compound & case & theory & remark & result \\
\hline
oxygen interstitial defect in a-In-Ga-O, In/Ga = 1/2 & site with a peroxide configuration at q = 0, O–Ga and O–In bonds of 1.95 and 2.25 Å on one O and 1.97 and 2.30 Å on the other, respectively & DFT (r2SCAN) & a learned potential made the glass; not checked against measurements, and a related check on crystals missed; a single hole may be bound too weakly; one site in one model; includes a lasting rearrangement of the glass; a lower form of another sort isn't counted & effective electron correlation energy (U) -0.56 eV \\
freestanding Hf0.5Zr0.5O2 membrane with (001) faces and 6 cation layers, derived from the tetragonal P42/nmc polymorph & alternating Hf/Zr planes, NH replacing O at a coverage of 2 per 26 Å² per side, indexed to a 3.6 × 3.6 × 5.2 Å cell & r2SCAN+rVV10 & not checked against measurements; it may have no barrier to the lower form; only metastable & (d_1,2 − d_bulk)/d_bulk for cation planes numbered from the surface (mean over both sides of the slab) -0.5 %; (d_2,3 − d_bulk)/d_bulk for cation planes numbered from the surface (mean over both sides of the slab) 0.5 %; (d_3,4 − d_bulk)/d_bulk for cation planes numbered from the surface (mean over both sides of the slab) 0.3 % \\
one Co atom on free-standing pristine monolayer 1T-HfSe2 & - & RPBE on r2SCAN+rVV10 geometries & the same calculation in r2SCAN+rVV10 missed its lab check & binding energy at the most stable site, relative to the free atom (positive = bound) 3.13 eV; saddle-point energy for permeation relative to the free atom -1.49 eV \\
amorphous In-Ga mixed oxide with a molar In-to-Ga ratio of 3:1 & O atom (of a hydroxyl; neighbours In at 2.25 Å (which has 6 O), Ga at 2.28 Å (5 O), In at 2.29 Å (4 O); H at 1.003 Å; 1.0 Å from the defect) at interstitial H (charge -1; as a hydroxyl; nearest metals In at 2.6 Å, In at 2.6 Å, In at 2.7 Å, Ga at 2.8 Å and Ga at 2.9 Å) & LAK ΔSCF on r2SCAN geometries & a learned potential made the glass; it may ionize in a larger cell; metals trap two of the electrons, and in HSE06 such forms are almost never as stable as charge +1; without the cell's charged background, about 0.2 eV higher per unit of positive charge & O 1s core-level binding energy shift relative to the O average in the defect-free film 0.90 eV \\